When ZrPtSi (space group Pnma, orthorhombic) is calculated with DFT-PBEsol, the first-shell Si bond distance (max.) is 2.826 Å.

When Zr2TiSiO8 (space group Cmmm) (-1% uniaxial strain along [100]) is calculated with DFT-PBE, the first-shell Si bond distance (max.) is 1.862 Å and the average lateral strain is 0.216 %.